Crystal; Symmetry; Case; Theory; Remark; Surface energy γ [J/m2]
tetragonal Co2ZnSi; P4/mmm, tetragonal; (1 0 2) face; r2SCAN; -; 1.86
rhombohedral Ga2S3; R-3m, rhombohedral; (11-26) face; r²SCAN+D4; perhaps lowered by a distortion; 0.34
defect chalcopyrite CdIn2Te4; I-4; (110) surface; r2SCAN; -; 0.38
monoclinic Mg16ZrTi7O32; C2, monoclinic; (0 0 1) face; r2SCAN; may be polar; 2.03
hexagonal AgCuAl2O4; P-6m2, hexagonal; (11-20) face; r2SCAN; -; 1.45
Sc5O6; C2/m; (001) surface; r²SCAN+rVV10; -; 1.67
HfZr5N3; Cmmm; (391) surface; r2SCAN; -; 2.24
hexagonal ErCuGe; P63mc, hexagonal; (0001) face; r2SCAN; -; 1.72